Computed values

compound, space group, case, functional, remark, result, experimental value
InGaPAs, Cm, +0.75% [010] uniaxial strain, PBEsol, -, volume 24.0 Å³/atom, -
K2Na2OI2, I4/mmm, +1.8% shear strain between [100] and [001], r2SCAN, -, energy relative to the unstrained cell 0.189 meV/atom; shear stress 0.109 GPa, -
cadmium titanium arsenide CdTiAs2, R3m, -, PET-OMAD-S (machine-learned potential), -, bulk modulus 34 GPa, -
h-boron nitride, P63/mmc, -, rev-vdW-DF2, -, calculated band gap 3.49 eV, "band gap 6.5 eV (hexagonal, approximate)"
Mg2AsBr, R3m, P = 8 GPa, r2SCAN, without LO-TO splitting, top optical phonon 387 cm-1, -
TiGeSiO6, P2, -1% isotropic strain within the (001) plane, mBJ, doubtful, hole mass (harmonic mean over directions) 3.617 m_e, -
AgLi2N, P4/mmm, -, PET-OMat-S (machine-learned potential), -, shear modulus (Hill average) 22.63 GPa; Young's modulus (Hill average) 58.65 GPa; elastic constant C11 90.01 GPa; elastic constant C12 7.61 GPa; elastic constant C13 18.68 GPa; elastic constant C33 193.8 GPa, -
NbTiGe2Si2, F222, -, PW91, -, density of states within about 0.2 eV of the Fermi level 0.297 states/eV per atom, -
CdHg3SeTe3, P4/mmm, -, PW91, -, density of states within about 0.2 eV of the Fermi level 0.524 states/eV per atom, -
defect chalcopyrite cadmium gallium selenide, I-4, -1% isotropic strain within the (001) plane, PBEsol, -, "hole mass (harmonic mean over directions) 0.263 m_e; energy relative to the unstrained cell 0.781 meV/atom; mean in-plane stress, positive in tension -0.431 GPa", -
D03-ordered triiron aluminide, -, -, PBE, -, volume 11.8 Å³/atom, -
yttrium oxyiodide, P4/nmm, -, PBE+D3(BJ), without LO-TO splitting, top optical phonon 507 cm-1, -
MgZnO2, P3m1, -2% biaxial strain in the (10-10) plane, PBE, -, "energy relative to the unstrained cell 5.610 meV/atom; mean in-plane stress, positive in tension -3.464 GPa", -
magnesium manganese fluoride MgMnF4, Cmmm, -, PBE, -, shear modulus (Hill average) 34.93 GPa; Young's modulus (Hill average) 92.76 GPa; largest spin moment on one atom 4.479 μB; Poisson's ratio (Hill average) 0.328; longitudinal speed of sound in a polycrystal 6.312 km/s; transverse speed of sound in a polycrystal 3.196 km/s, -
Ga2AlP3, P63mc, -, PET-OMat-S (machine-learned potential), -, energy of formation -0.49 eV/atom, -
indium gallium aluminum nitride In5GaAl2N8, Cm, -3.6% isotropic strain within the (001) plane, HSE06@PBE, -, calculated band gap 1.59 eV, -